Task: estimate the DFT (r2SCAN) result for Ca3Zr2NbN6 (C2/m, monoclinic).
Answer: elastic stiffness constant C46 7.7 GPa

Q: What does DFT (r2SCAN) give for Ti2RuRh (P4/mmm, tetragonal)?
A: The shear modulus is 81.0 GPa, the E is 216 GPa, the ν is 0.33, the crystallographic density Dx is 8.55 g/cm^3, the inverse volume compressibility is 218 GPa and the universal anisotropy index A^U is 0.03.

Task: estimate the DFT (r2SCAN) result for FeCoSi (P-62m) (remark: metallic, and in good metals electrons carry most of the heat).
Answer: bulk-to-shear modulus ratio 2.01, longitudinal sound velocity 6.98 km/s, transverse sound velocity 3.82 km/s, Debye velocity 4.26 km/s, Debye temperature 564 K and minimum lattice thermal conductivity 1.6 W m-1 K-1

Task: estimate the DFT (r2SCAN) result for Sr2BiCu3O6 (P4/mmm).
Answer: ab-plane hole mass 3.5 m0

Q: What does r2SCAN+rVV10 give for CoNb3Se8 (Pmm2, orthorhombic)?
A: The 3d-projected electron count per Co site in the occupied bands is 7.7, the centre of gravity of the occupied Co 3d states with respect to the Fermi energy is -2.16 eV, the 4d-projected electron count per Nb site in the occupied bands is 4.1, the centre of gravity of the occupied Nb 4d states with respect to the Fermi energy is -2.91 eV, the 4p-projected electron count per Se site in the occupied bands is 4.3 and the centre of gravity of the occupied Se 4p states with respect to the Fermi energy is -3.29 eV.

Task: estimate the DFT (r2SCAN) result for SrCa2Cu (Cmcm, orthorhombic).
Answer: ΔHf 0.0 eV per atom

Task: estimate the DFT (r2SCAN) result for Pd7AuP2 (I4/mmm, tetragonal).
Answer: plasma frequency 4.43 eV, RMS Fermi velocity 4.67 ×10⁵ m/s, λ × ρ0 13.7 ×10⁻¹⁶ Ω m², plasma frequency along the direction where it is lowest 4.30 eV, maximum plasma frequency 4.49 eV and product of resistivity and electron mean free path along the most favourable axis 12.9 ×10⁻¹⁶ Ω m²

Task: estimate the r2SCAN+rVV10 result for BaBiAs2 (C2/m, monoclinic).
Answer: partial DOS of Ba 5d states at EF per eV and Ba atom 0.057, partial DOS of Bi 6s states at EF per eV and Bi atom 0.017, partial DOS of Bi 6p states at EF per eV and Bi atom 0.061, partial DOS of As 4s states at EF per eV and As atom 0.009 and partial DOS of As 4p states at EF per eV and As atom 0.14

Q: What does DFT (r2SCAN) give for Ba2Rh4InSn3 (P-4m2, tetragonal)?
A: The width of the photon-energy range with hyperbolic dispersion is 0.00 eV and the mean imaginary dielectric constant ε₂ due to interband transitions at wavelengths of 800 to 2500 nm is 38.

Task: estimate the DFT (r2SCAN) result for Nb2Ni3Zn (Fmmm, orthorhombic).
Answer: absorptive part of the interband relative permittivity at 0.5 eV 75, absorptive part of the interband relative permittivity at 0.75 eV 41, absorptive part of the interband relative permittivity at 1 eV 30, absorptive part of the interband relative permittivity at 1.25 eV 29, absorptive part of the interband relative permittivity at 1.5 eV 32 and absorptive part of the interband relative permittivity at 2 eV 27

Q: What does DFT (r2SCAN) give for MgMn3Pd6 (P-1, triclinic)?
A: The 3d-projected electron count per Mn site in the occupied bands is 5.4, the centre of gravity of the occupied Mn 3d states with respect to the Fermi energy is -3.21 eV, the 4d-projected electron count per Pd site in the occupied bands is 9.5 and the centre of gravity of the occupied Pd 4d states with respect to the Fermi energy is -2.88 eV.

Task: estimate the hybrid DFT (HSE06) result for PON (Cc, monoclinic).
Answer: theoretical smallest direct gap 6.97 eV and theoretical band gap in the presence of spin-orbit coupling 6.84 eV

Q: What does DFT (r2SCAN) give for Nb3PSe3 (P6_3/m, hexagonal)?
A: The partial DOS of Nb 4d states at EF per eV and Nb atom is 0.79, the partial DOS of P 3p states at EF per eV and P atom is 0.10 and the partial DOS of Se 4p states at EF per eV and Se atom is 0.14.

Q: What does DFT (r2SCAN) give for Rb2ZnPt2O6 (C2/m, monoclinic)?
A: The distance to the convex hull is 0.0 meV/atom, the cohesion energy is 4.04 eV per atom, the crystallographic density Dx is 7.40 g/cm^3 and the formation energy E_f calculated with spin–orbit coupling (SOC) is -1.201 eV per atom.

Task: estimate the DFT (r2SCAN) result for MgZn2-type ThMn2.
Answer: absorptive part of the interband relative permittivity at 0.5 eV 90, absorptive part of the interband relative permittivity at 0.75 eV 72, absorptive part of the interband relative permittivity at 1 eV 54, absorptive part of the interband relative permittivity at 1.25 eV 46, absorptive part of the interband relative permittivity at 1.5 eV 39 and absorptive part of the interband relative permittivity at 2 eV 26

Q: What does r2SCAN+rVV10 give for C12H10ClN3O4 (P-1, triclinic)?
A: The electron density-of-states effective mass is 9.7 m0, the effective density of states at the conduction band edge at 300 K is 7.6e+20 per cm³, the energy separation between the two lowest conduction bands is 0.06 eV, the hole effective mass is 5.8 m0, the density of states effective mass of holes is 7.3 m0 and the Nv at 300 K is 5e+20 per cm³.